Computed values

[DFT-r2SCAN] orthorhombic Eu2InSbO7 (#74): ⟨V_Bader⟩(Eu) = 15.2 Å^3, ⟨V_Bader⟩(In) = 11.8 Å^3, ⟨V_Bader⟩(Sb) = 9.0 Å^3, ⟨V_Bader⟩(O) = 13.6 Å^3
[DFT-r2SCAN] orthorhombic BiCuO2 (#71): ⟨V_Bader⟩(Bi) = 19.9 Å^3, ⟨V_Bader⟩(Cu) = 18.4 Å^3, ⟨V_Bader⟩(O) = 13.8 Å^3
[DFT-r2SCAN] MgCrB4 (Pbam): ⟨V_Bader⟩(Mg) = 5.1 Å^3, ⟨V_Bader⟩(Cr) = 9.1 Å^3, ⟨V_Bader⟩(B) = 10.0 Å^3
[DFT-r2SCAN] tetragonal Hf4MoGe3 (#140): ⟨V_Bader⟩(Hf) = 15.5 Å^3, ⟨V_Bader⟩(Mo) = 17.8 Å^3, ⟨V_Bader⟩(Ge) = 21.1 Å^3
[DFT-r2SCAN] orthorhombic Na2TeO4 (#60): ⟨V_Bader⟩(Na) = 8.4 Å^3, ⟨V_Bader⟩(Te) = 9.0 Å^3, ⟨V_Bader⟩(O) = 16.2 Å^3
[DFT-r2SCAN] hexagonal RbBa(CO3)F (#187): ⟨V_Bader⟩(Rb) = 28.0 Å^3, ⟨V_Bader⟩(Ba) = 23.8 Å^3, ⟨V_Bader⟩(C) = 3.6 Å^3, ⟨V_Bader⟩(O) = 17.3 Å^3, ⟨V_Bader⟩(F) = 19.7 Å^3
[DFT-r2SCAN] rhombohedral Hf3MoAl8 (#160): ⟨V_Bader⟩(Hf) = 16.7 Å^3, ⟨V_Bader⟩(Mo) = 21.7 Å^3, ⟨V_Bader⟩(Al) = 15.7 Å^3
[r²SCAN+rVV10] orthorhombic C4H6N2O (#43): ⟨V_Bader⟩(C) = 9.6 Å^3, ⟨V_Bader⟩(H) = 5.2 Å^3, ⟨V_Bader⟩(O) = 17.5 Å^3, ⟨V_Bader⟩(N) = 13.3 Å^3
[DFT-r2SCAN] cubic RhIrGa2 (#225): ⟨V_Bader⟩(Rh) = 15.7 Å^3, ⟨V_Bader⟩(Ir) = 18.6 Å^3, ⟨V_Bader⟩(Ga) = 10.3 Å^3
[DFT-r2SCAN] orthorhombic Sr2LaAu3 (#65): ⟨V_Bader⟩(Sr) = 19.8 Å^3, ⟨V_Bader⟩(La) = 22.3 Å^3, ⟨V_Bader⟩(Au) = 34.3 Å^3
[DFT-r2SCAN] orthorhombic MgTeO3 (#62): ⟨V_Bader⟩(Mg) = 4.9 Å^3, ⟨V_Bader⟩(Te) = 14.7 Å^3, ⟨V_Bader⟩(O) = 13.7 Å^3
[r²SCAN+rVV10] triclinic C20H15BrN2OS (#2): ⟨V_Bader⟩(C) = 10.6 Å^3, ⟨V_Bader⟩(H) = 6.4 Å^3, ⟨V_Bader⟩(O) = 17.0 Å^3, ⟨V_Bader⟩(N) = 11.9 Å^3, ⟨V_Bader⟩(S) = 30.2 Å^3, ⟨V_Bader⟩(Br) = 34.9 Å^3
[r²SCAN+rVV10] C22H24O2 (P-1): ⟨V_Bader⟩(C) = 9.6 Å^3, ⟨V_Bader⟩(H) = 6.6 Å^3, ⟨V_Bader⟩(O) = 17.0 Å^3
[DFT-r2SCAN] SrCaMgAl (F-43m): ⟨V_Bader⟩(Sr) = 22.2 Å^3, ⟨V_Bader⟩(Ca) = 17.2 Å^3, ⟨V_Bader⟩(Mg) = 33.0 Å^3, ⟨V_Bader⟩(Al) = 49.4 Å^3
[r²SCAN+rVV10] triclinic C26H14Cl2N2O4 (#2): ⟨V_Bader⟩(C) = 10.0 Å^3, ⟨V_Bader⟩(H) = 5.7 Å^3, ⟨V_Bader⟩(O) = 17.8 Å^3, ⟨V_Bader⟩(N) = 13.5 Å^3, ⟨V_Bader⟩(Cl) = 26.4 Å^3
[r²SCAN+rVV10] rhombohedral SbSCl9 (#166): ⟨V_Bader⟩(Sb) = 12.1 Å^3, ⟨V_Bader⟩(S) = 13.5 Å^3, ⟨V_Bader⟩(Cl) = 29.2 Å^3
[DFT-r2SCAN] tetragonal Cs2In7Bi (#115): ⟨V_Bader⟩(Cs) = 36.8 Å^3, ⟨V_Bader⟩(In) = 32.3 Å^3, ⟨V_Bader⟩(Bi) = 38.6 Å^3
[DFT-r2SCAN] orthorhombic CaLaAu2 (#38): ⟨V_Bader⟩(Ca) = 14.7 Å^3, ⟨V_Bader⟩(La) = 23.7 Å^3, ⟨V_Bader⟩(Au) = 33.8 Å^3
[DFT-r2SCAN] cubic HfRuZn4 (#216): ⟨V_Bader⟩(Hf) = 13.8 Å^3, ⟨V_Bader⟩(Ru) = 20.0 Å^3, ⟨V_Bader⟩(Zn) = 12.9 Å^3
[DFT-r2SCAN] orthorhombic LaAg3In2 (#65): ⟨V_Bader⟩(La) = 24.9 Å^3, ⟨V_Bader⟩(Ag) = 21.2 Å^3, ⟨V_Bader⟩(In) = 23.7 Å^3
[DFT-r2SCAN] hexagonal Ta4C2SbP (#187): ⟨V_Bader⟩(Ta) = 12.7 Å^3, ⟨V_Bader⟩(C) = 11.8 Å^3, ⟨V_Bader⟩(Sb) = 24.0 Å^3, ⟨V_Bader⟩(P) = 18.4 Å^3
[DFT-r2SCAN] monoclinic SrAgVO4 (#11): ⟨V_Bader⟩(Ag) = 18.4 Å^3, ⟨V_Bader⟩(Sr) = 17.6 Å^3, ⟨V_Bader⟩(V) = 7.2 Å^3, ⟨V_Bader⟩(O) = 15.5 Å^3
[DFT-r2SCAN] orthorhombic Mg4InSn3 (#47): ⟨V_Bader⟩(Mg) = 8.0 Å^3, ⟨V_Bader⟩(In) = 35.9 Å^3, ⟨V_Bader⟩(Sn) = 39.4 Å^3
[r²SCAN+rVV10] orthorhombic CsSmCdSe3 (#63): ⟨V_Bader⟩(Cs) = 38.2 Å^3, ⟨V_Bader⟩(Sm) = 18.6 Å^3, ⟨V_Bader⟩(Cd) = 20.2 Å^3, ⟨V_Bader⟩(Se) = 38.0 Å^3